First-principles data

PdIrHf2Si2 (P21/c), 2/2 SL | r2SCAN | mean distance from Pd to its 12 nearest neighbours 2.817 Å | mean distance from Ir to its 12 nearest neighbours 2.803 Å
NaCl-type zinc selenide | WC | density of states within about 0.4 eV of the Fermi level 0.356 states/eV per atom
scandium(III) telluride (Sc2Te3) (I41md) | r2SCAN (remark: doubtful) | hole mass (harmonic mean over directions) 1.502 m_e
PbCaP2 (I-42d) | HSE06 | theoretical band gap 1.48 eV
MoV2TiN2 (Imm2) | PBEsol | density of states within about 0.4 eV of the Fermi level 0.711 states/eV per atom
MnLi2Br2Cl2 (Pmm2), 2/2 SL | HSE06 | net moment 0.71 μB per atom
Pt4CoNi (P4/nmm) | LDA (remark: doubtful: it includes the strain energy of another functional's geometry) | energy of formation -0.06 eV per atom
Ga3CdCa (I-4m2) | HISS | density of states within about 0.4 eV of the Fermi level 0.176 states/eV per atom
AgMgP (P4/nmm) | PBEsol | energy of formation -0.31 eV per atom
PbSnO2 (P4mm), 1/1 SL | HLE17 | theoretical band gap 1.32 eV
Cd2SiGeN4 (I-4), 3 + 3 superlattice | r2SCAN | volume 12.5 Å³ per atom
Ga3AgAsPSe2 (Pm), 2/2 SL | HLE16 | mean electron mass 0.13 electron masses
LaYScGaC (Pmm2), 2 + 2 superlattice | PBEsol | volume 22.0 Å³ per atom
MgCd2Se2Te (Imm2) | PBEsol+D3 | mean electron mass 0.11 electron masses
BiYO4 (C2/c) | r2SCAN | theoretical band gap 1.22 eV
CuRuSc2 (Fm-3m) | HSE06 | volume 16.6 Å³ per atom
PtIrFeCr (Pmm2), 1/1 SL | BEEF-vdW (remark: not the ground state) | density of states within about 0.4 eV of the Fermi level 1.309 states/eV per atom | spin polarisation near the Fermi level 6.20 % | largest spin moment on one atom 2.913 μB
GaAlRb2S4 (Pm), 2/2 SL | PET-OMat-S (machine-learned potential) | energy of formation -1.16 eV per atom
molybdenum (Mo) | PET-OMAD-S (machine-learned potential) | longitudinal speed of sound in a polycrystal 6.060 km/s | transverse speed of sound in a polycrystal 2.981 km/s | elastic Debye temperature 401.1 K [lab value: longitudinal speed of sound 6.44 km/s (polycrystal), transverse speed of sound 3350 m/s (298 K), Debye temperature 380 K (approximate value)]
WMoN2 (P-6m2), 1/1 SL | r2SCAN | density of states within about 0.4 eV of the Fermi level 0.542 states/eV per atom
Sn2AuCuU2 (P-6m2), 1/1 SL | r2SCAN | density of states within about 0.4 eV of the Fermi level 0.881 states/eV per atom | spin polarisation near the Fermi level 44.05 % | largest spin moment on one atom 2.450 μB
ScRbS2 (R3m) | revTPSS (remark: doubtful) | hole mass (harmonic mean over directions) 0.561 m_e
SnPb5S6 (P4/mmm) | LDA | energy of formation -0.59 eV per atom
Co2FeMnGe2 (P21/c), 2/2 SL | MACE-MPA-0 (machine-learned potential) | volume 12.7 Å³ per atom
RuPSe (P21/c) | mTASK | mean electron mass 1.10 electron masses
CuYMgAs2 (P3m1) | mBJ | hole mass (harmonic mean over directions) 0.287 m_e
TiAu2 (Cmcm) | PBEsol | density of states within about 0.4 eV of the Fermi level 0.883 states/eV per atom | spin polarisation near the Fermi level 6.70 % | largest spin moment on one atom 0.497 μB
M-type LuTaO4 (C2/c) | HSE06 | hole mass (harmonic mean over directions) 1.733 m_e
Ca2PN3 (Cmc21) | PBEsol | hole mass (harmonic mean over directions) 1.650 m_e | median energy of the optical transitions 7.479 eV
Rh2HfAsP (P3m1), 1/1 SL | PET-OMat-S (machine-learned potential) | volume 16.6 Å³ per atom
ReMoS2SeTe (P3m1), 1 + 1 superlattice | r2SCAN+D3(BJ) | volume 19.8 Å³ per atom
Hf2Ni8AgHg (Pmn21), 2 + 2 superlattice | PET-OMat-S (machine-learned potential) | energy of formation -0.34 eV per atom